First-principles data

| Formula | Case | Functional | Remark | log10 of the surface reaction rate constant in s⁻¹, starting from the adsorbed state, at 100 °C | log10 of the surface reaction rate constant in s⁻¹, starting from the adsorbed state, at 200 °C | log10 of the surface reaction rate constant in s⁻¹, starting from the adsorbed state, at 300 °C | log10 of the surface reaction rate constant in s⁻¹, starting from the adsorbed state, at 400 °C |
|---|---|---|---|---|---|---|---|
| SiO₂(101) surface (α-cristobalite) bearing 4.9 OH/nm² as single silanols | reaction O-Ni(iPr-amd)* + H2O + H2O → O-Ni(OH)* + HiPr-amd + H2O (co-reactant's ligand exchange; following O-H* + Ni(iPr-amd)2 → O-Ni(iPr-amd)* + HiPr-amd; the grafted Ni is bonded to one O and one OH of the surface; iPr-amd = N,N'-diisopropylacetamidinato), 1.63 nm² cell | transition-state theory on r²SCAN+rVV10 | this method missed its lab check on barriers; a higher saddle may lie on the way; a spin crossing wasn't calculated; the products lie above the transition state; the reference surface isn't in its lowest form; the reference surface relaxed to a lower form | 5.9 | 7.4 | 8.5 | 9.2 |